Relaxed structures from a DFT study of these cases:
- the Co-O pair (Co on Cu's site and interstitial O) in Cu (Fm-3m); 108-site supercell
- Co on Cu's site in Cu (Fm-3m); 108-site supercell
- interstitial O in Cu (Fm-3m); 108-site supercell

They can include metastable forms, forms that only their symmetry keeps from distorting, and reference structures, such as a clean host or a free molecule. Many lattices were held, and may come from another functional. Learned potentials proposed many of the starting structures, and made any amorphous part.

A supercell with Co in place of Cu and interstitial O (1 Co, 107 Cu and 1 O atoms, net moment 1.8 μB), relaxed in r2SCAN:
109
Lattice="0 0 10.7158 10.7158 0 0 0 10.7158 0" pbc="T T T"
Cu 1.786 0 1.785
Cu 5.173 0 1.787
O 7.144 0 1.755
Cu 9.114 0 1.787
Cu 0.031 1.817 1.786
Cu 3.541 1.817 1.786
Cu 7.144 1.971 1.787
Cu 1.786 3.586 1.786
Cu 5.327 3.603 1.786
Cu 8.961 3.603 1.786
Cu 0.014 5.358 1.786
Cu 3.558 5.358 1.786
Cu 7.144 5.358 1.785
Cu 1.786 7.13 1.786
Cu 5.327 7.113 1.786
Cu 8.961 7.113 1.786
Cu 7.144 8.745 1.787
Cu 0.031 8.899 1.786
Cu 3.541 8.899 1.786
Cu 0.03 0 3.6
Cu 3.542 0 3.6
Cu 1.786 1.799 3.586
Cu 5.333 1.81 3.594
Cu 8.954 1.81 3.594
Cu 0.012 3.584 3.582
Cu 3.56 3.584 3.582
Cu 7.144 3.601 3.6
Cu 1.786 5.358 3.579
Cu 5.345 5.358 3.586
Cu 8.943 5.358 3.586
Cu 0.012 7.132 3.582
Cu 3.56 7.132 3.582
Cu 7.144 7.114 3.6
Cu 1.786 8.917 3.586
Cu 5.333 8.905 3.594
Cu 8.954 8.905 3.594
Cu 7.144 0 3.74
Cu 1.786 0 5.369
Cu 5.331 0 5.381
Cu 8.957 0 5.381
Cu 0.01 1.796 5.369
Cu 3.562 1.796 5.369
Cu 7.144 1.813 5.381
Cu 1.786 3.58 5.365
Cu 5.348 3.582 5.369
Cu 8.94 3.582 5.369
Cu 0.008 5.358 5.365
Cu 3.564 5.358 5.365
Cu 7.144 5.358 5.369
Cu 1.786 7.136 5.365
Cu 5.348 7.134 5.369
Cu 8.94 7.134 5.369
Cu 0.01 8.92 5.369
Cu 3.562 8.92 5.369
Cu 7.144 8.903 5.381
Cu 0.013 0 7.14
Cu 3.559 0 7.14
Cu 7.144 0 7.146
Cu 1.786 1.794 7.14
Cu 5.346 1.798 7.142
Cu 8.941 1.798 7.142
Cu 0.007 3.579 7.142
Cu 3.564 3.579 7.142
Cu 7.144 3.584 7.14
Cu 1.786 5.358 7.142
Cu 5.35 5.358 7.14
Cu 8.937 5.358 7.14
Cu 0.007 7.136 7.142
Cu 3.564 7.136 7.142
Cu 7.144 7.131 7.14
Cu 1.786 8.922 7.14
Cu 5.346 8.918 7.142
Cu 8.941 8.918 7.142
Cu 1.786 0 8.912
Cu 5.33 0 8.901
Cu 8.957 0 8.901
Cu 0.013 1.796 8.915
Cu 3.559 1.796 8.915
Cu 7.144 1.814 8.901
Cu 1.786 3.58 8.92
Cu 5.348 3.585 8.915
Cu 8.94 3.585 8.915
Cu 0.008 5.358 8.92
Cu 3.564 5.358 8.92
Cu 7.144 5.358 8.912
Cu 1.786 7.136 8.92
Cu 5.348 7.131 8.915
Cu 8.94 7.131 8.915
Cu 0.013 8.919 8.915
Cu 3.559 8.919 8.915
Cu 7.144 8.902 8.901
Co 7.144 0 10.561
Cu 0.027 0 10.684
Cu 3.544 0 10.684
Cu 1.786 1.798 10.701
Cu 5.333 1.811 10.69
Cu 8.955 1.811 10.69
Cu 0.011 3.583 10.703
Cu 3.561 3.583 10.703
Cu 7.144 3.599 10.684
Cu 1.786 5.358 10.707
Cu 5.345 5.358 10.701
Cu 8.942 5.358 10.701
Cu 0.011 7.133 10.703
Cu 3.561 7.133 10.703
Cu 7.144 7.116 10.684
Cu 1.786 8.917 10.701
Cu 5.333 8.905 10.69
Cu 8.955 8.905 10.69

A supercell with Co in place of Cu and interstitial O (1 Co, 107 Cu and 1 O atoms, net moment 2.2 μB), relaxed in r2SCAN:
109
Lattice="0 0 10.7158 10.7158 0 0 0 10.7158 0" pbc="T T T"
Cu 1.815 0.03 1.785
Cu 5.325 0.029 1.787
Cu 8.935 0.18 1.791
Cu 0.03 1.817 1.787
Cu 3.569 1.801 1.786
Cu 7.115 1.819 1.787
Cu 1.8 3.573 1.786
Cu 5.343 3.574 1.786
Cu 8.931 3.576 1.787
Cu 0.032 5.328 1.788
Cu 3.571 5.344 1.786
Cu 7.114 5.329 1.785
Cu 8.931 6.959 1.787
Cu 1.816 7.112 1.788
Cu 5.327 7.113 1.787
Cu 0.185 8.929 1.787
Cu 3.567 8.929 1.787
Cu 6.964 8.925 1.791
O 8.938 8.922 1.794
Cu 0.025 0.024 3.597
Cu 3.57 0.014 3.585
Cu 7.12 0.024 3.592
Cu 1.797 1.798 3.582
Cu 5.345 1.799 3.581
Cu 8.931 1.817 3.602
Cu 0.015 3.572 3.587
Cu 3.573 3.571 3.579
Cu 7.13 3.574 3.585
Cu 1.8 5.344 3.584
Cu 5.346 5.346 3.582
Cu 8.932 5.328 3.604
Cu 0.027 7.117 3.599
Cu 3.572 7.129 3.587
Cu 7.119 7.119 3.597
Cu 1.816 8.928 3.604
Cu 5.327 8.929 3.602
Cu 8.931 8.929 3.757
Cu 1.797 0.01 5.369
Cu 5.346 0.011 5.367
Cu 8.929 0.03 5.386
Cu 0.01 1.798 5.369
Cu 3.571 1.794 5.365
Cu 7.133 1.798 5.367
Cu 1.796 3.571 5.367
Cu 5.349 3.573 5.365
Cu 8.929 3.573 5.372
Cu 0.012 5.344 5.372
Cu 3.573 5.348 5.367
Cu 7.134 5.347 5.369
Cu 1.8 7.132 5.372
Cu 5.346 7.134 5.369
Cu 8.932 7.112 5.388
Cu 0.032 8.928 5.388
Cu 3.571 8.93 5.372
Cu 7.114 8.931 5.386
Cu 0.013 0.014 7.142
Cu 3.57 0.009 7.142
Cu 7.129 0.015 7.144
Cu 1.793 1.794 7.143
Cu 5.348 1.796 7.141
Cu 8.929 1.801 7.141
Cu 0.007 3.571 7.144
Cu 3.572 3.571 7.144
Cu 7.135 3.574 7.142
Cu 1.796 5.348 7.145
Cu 8.929 5.344 7.143
Cu 5.349 5.351 7.143
Cu 0.015 7.129 7.144
Cu 3.573 7.137 7.144
Cu 7.13 7.131 7.142
Cu 1.8 8.93 7.143
Cu 5.343 8.93 7.141
Cu 8.931 8.929 7.139
Cu 1.795 0.011 8.918
Cu 5.343 0.012 8.914
Cu 8.931 0.029 8.897
Cu 0.009 1.799 8.917
Cu 3.569 1.796 8.92
Cu 7.132 1.801 8.914
Cu 1.793 3.573 8.921
Cu 5.348 3.575 8.92
Cu 8.929 3.574 8.915
Cu 0.01 5.346 8.918
Cu 7.133 5.348 8.918
Cu 3.571 5.351 8.921
Cu 1.797 7.134 8.918
Cu 5.345 7.135 8.917
Cu 8.931 7.113 8.899
Cu 0.03 8.929 8.899
Cu 3.569 8.93 8.915
Cu 7.115 8.929 8.897
Cu 8.935 8.925 10.536
Cu 0.02 0.024 10.692
Cu 3.572 0.015 10.701
Co 7.123 0.021 10.695
Cu 1.795 1.798 10.705
Cu 5.343 1.801 10.704
Cu 8.931 1.819 10.687
Cu 0.013 3.574 10.702
Cu 3.57 3.574 10.706
Cu 7.129 3.572 10.701
Cu 1.797 5.347 10.706
Cu 5.346 5.348 10.705
Cu 8.929 5.329 10.686
Cu 0.025 7.119 10.691
Cu 3.57 7.131 10.702
Cu 7.12 7.124 10.692
Cu 1.815 8.931 10.686
Cu 5.325 8.929 10.687

A supercell with Co in place of Cu and interstitial O (1 Co, 107 Cu and 1 O atoms, net moment 2.1 μB), relaxed in r2SCAN:
109
Lattice="0 0 10.7158 10.7158 0 0 0 10.7158 0" pbc="T T T"
Co 7.173 0 0.028
Cu 10.685 0 0.03
Cu 1.763 1.809 0.023
Cu 5.383 1.814 0.025
Cu 8.934 1.802 0.014
Cu 3.573 3.601 0.029
Cu 7.157 3.583 0.01
Cu 10.706 3.585 0.01
Cu 1.774 5.358 0.013
Cu 5.373 5.358 0.012
Cu 8.93 5.358 0.007
Cu 3.573 7.115 0.029
Cu 7.157 7.133 0.01
Cu 10.706 7.131 0.01
Cu 1.763 8.907 0.023
Cu 5.383 8.902 0.025
Cu 8.934 8.914 0.014
Cu 3.577 0 0.18
Cu 1.756 0 1.815
Cu 5.387 0 1.819
Cu 8.935 0 1.804
Cu 3.571 1.816 1.815
Cu 7.156 1.798 1.801
Cu 10.706 1.797 1.799
Cu 1.776 3.584 1.797
Cu 5.369 3.586 1.799
Cu 8.931 3.581 1.795
Cu 3.573 5.358 1.798
Cu 7.153 5.358 1.794
Cu 10.707 5.358 1.794
Cu 1.776 7.132 1.797
Cu 5.369 7.13 1.799
Cu 8.931 7.135 1.795
Cu 3.571 8.9 1.815
Cu 7.156 8.917 1.801
Cu 10.706 8.918 1.799
Cu 3.57 0 3.575
Cu 7.158 0 3.571
Cu 10.704 0 3.576
Cu 1.772 1.799 3.573
Cu 5.37 1.802 3.573
Cu 8.93 1.795 3.574
Cu 3.572 3.586 3.571
Cu 7.152 3.581 3.573
Cu 10.707 3.58 3.572
Cu 1.777 5.358 3.57
Cu 5.366 5.358 3.573
Cu 8.929 5.358 3.572
Cu 3.572 7.13 3.571
Cu 7.152 7.134 3.573
Cu 10.707 7.136 3.572
Cu 1.772 8.916 3.573
Cu 5.37 8.914 3.573
Cu 8.93 8.921 3.574
Cu 1.757 0 5.332
Cu 5.389 0 5.326
Cu 8.929 0 5.346
Cu 3.572 1.817 5.329
Cu 7.155 1.796 5.347
Cu 10.704 1.796 5.348
Cu 1.776 3.584 5.346
Cu 5.368 3.584 5.347
Cu 8.929 3.58 5.35
Cu 3.571 5.358 5.343
Cu 10.707 5.358 5.349
Cu 1.776 7.132 5.346
Cu 5.368 7.132 5.347
Cu 8.929 7.135 5.35
Cu 3.572 8.899 5.329
Cu 7.155 8.92 5.347
Cu 10.704 8.919 5.348
Cu 7.152 5.358 5.351
Cu 3.577 0 6.96
Cu 7.172 0 7.117
Cu 10.686 0 7.114
Cu 1.762 1.809 7.12
Cu 5.382 1.811 7.12
Cu 8.93 1.801 7.13
Cu 3.572 3.602 7.114
Cu 7.155 3.584 7.134
Cu 10.704 3.584 7.134
Cu 1.772 5.358 7.129
Cu 5.371 5.358 7.13
Cu 8.929 5.358 7.136
Cu 3.572 7.114 7.114
Cu 7.155 7.132 7.134
Cu 10.704 7.132 7.134
Cu 1.762 8.906 7.12
Cu 5.382 8.905 7.12
Cu 8.93 8.915 7.13
Cu 1.604 0 8.931
O 3.57 0 8.922
Cu 5.533 0 8.934
Cu 8.935 0 8.928
Cu 7.173 1.816 8.929
Cu 10.688 1.818 8.929
Cu 3.569 1.968 8.93
Cu 1.756 3.603 8.929
Cu 5.387 3.601 8.928
Cu 8.93 3.586 8.929
Cu 3.573 5.358 8.93
Cu 7.157 5.358 8.93
Cu 10.702 5.358 8.929
Cu 1.756 7.113 8.929
Cu 5.387 7.114 8.928
Cu 8.93 7.13 8.929
Cu 3.569 8.748 8.93
Cu 7.173 8.9 8.929
Cu 10.688 8.898 8.929
